Computed values

| formula | space group | case | theory | net magnetic moment μ [μB/atom] |
|---|---|---|---|---|
| D019 Co$_3$Pt | - | - | r2SCAN+rVV10 | 1.50 |
| Rb$_2$Ni$_3$S$_4$ | Fmmm | (110) slab, 7.5 Å film | r2SCAN+rVV10 | 0.15 |